Ca2Ni3Zn (P63/mmc) by r2SCAN => principal EFG component V_zz at the Ca site -0.23 ×10²¹ V/m², Ca quadrupolar asymmetry parameter η_Q 0.00, magnitude of the Ca quadrupole coupling constant 0.222 MHz, Ca NQR frequency ν_NQR (highest line) 0.048 MHz, principal EFG component V_zz at the Ni site -3.23 ×10²¹ V/m², Ni quadrupolar asymmetry parameter η_Q 0.10
Hf2PdP2 (P63/mmc) by r2SCAN => principal EFG component V_zz at the Hf site -2.11 ×10²¹ V/m², Hf quadrupolar asymmetry parameter η_Q 0.00, magnitude of the Hf quadrupole coupling constant 172 MHz, Hf NQR frequency ν_NQR (highest line) 36.8 MHz
TaNi2Te2 (Pnma) by r2SCAN+rVV10 => principal EFG component V_zz at the Ta site -9.11 ×10²¹ V/m², Ta quadrupolar asymmetry parameter η_Q 0.82, magnitude of the Ta quadrupole coupling constant 699 MHz, Ta NQR frequency ν_NQR (highest line) 139 MHz
La4Sn2N (P21/m) by r2SCAN => principal EFG component V_zz at the N site -0.38 ×10²¹ V/m², N quadrupolar asymmetry parameter η_Q 0.04, magnitude of the N quadrupole coupling constant 0.188 MHz, N NQR frequency ν_NQR (highest line) 0.143 MHz
YPtGa2Al4 (P4/mmm) by r2SCAN => principal EFG component V_zz at the Y site 4.29 ×10²¹ V/m², Y quadrupolar asymmetry parameter η_Q 0.00, principal EFG component V_zz at the Ga site -1.32 ×10²¹ V/m², Ga quadrupolar asymmetry parameter η_Q 0.00, magnitude of the Ga quadrupole coupling constant 5.45 MHz, Ga NQR frequency ν_NQR (highest line) 2.73 MHz
KLa(SO4)2·H2O (P3221) by r2SCAN => principal EFG component V_zz at the S site 0.28 ×10²¹ V/m², S quadrupolar asymmetry parameter η_Q 0.39, magnitude of the S quadrupole coupling constant 0.462 MHz, S NQR frequency ν_NQR (highest line) 0.237 MHz
CuSnSbO6 (P42nm) by r2SCAN => principal EFG component V_zz at the Sb site -5.39 ×10²¹ V/m², Sb quadrupolar asymmetry parameter η_Q 0.43, magnitude of the Sb quadrupole coupling constant 70.7 MHz, Sb NQR frequency ν_NQR (highest line) 20.5 MHz
Cs2Pb2TeS2 (C2/m) by r2SCAN+rVV10 => principal EFG component V_zz at the Cs site 7.02 ×10²¹ V/m², Cs quadrupolar asymmetry parameter η_Q 0.23, magnitude of the Cs quadrupole coupling constant 0.582 MHz, Cs NQR frequency ν_NQR (highest line) 0.124 MHz, principal EFG component V_zz at the Pb site 27.8 ×10²¹ V/m², Pb quadrupolar asymmetry parameter η_Q 0.81
Ag2S (silver sulfide) (Cmcm) by r2SCAN => principal EFG component V_zz at the S site -1.46 ×10²¹ V/m², S quadrupolar asymmetry parameter η_Q 0.21, magnitude of the S quadrupole coupling constant 2.45 MHz, S NQR frequency ν_NQR (highest line) 1.23 MHz
Ba3Ga2As4 (C2/m) by r2SCAN+rVV10 => principal EFG component V_zz at the Ga site -5.32 ×10²¹ V/m², Ga quadrupolar asymmetry parameter η_Q 0.26, magnitude of the Ga quadrupole coupling constant 22.0 MHz, Ga NQR frequency ν_NQR (highest line) 11.1 MHz
Cs3Ba2PuO6 (C2/m) by r2SCAN+U => principal EFG component V_zz at the Ba site 19.1 ×10²¹ V/m², Ba quadrupolar asymmetry parameter η_Q 0.08, magnitude of the Ba quadrupole coupling constant 109 MHz, Ba NQR frequency ν_NQR (highest line) 54.7 MHz
Rb3PaGe2Se6 (C2/m) by r2SCAN+rVV10 => principal EFG component V_zz at the Pa site 19.1 ×10²¹ V/m², Pa quadrupolar asymmetry parameter η_Q 0.05, principal EFG component V_zz at the Ge site -1.31 ×10²¹ V/m², Ge quadrupolar asymmetry parameter η_Q 0.11, magnitude of the Ge quadrupole coupling constant 6.21 MHz, Ge NQR frequency ν_NQR (highest line) 1.03 MHz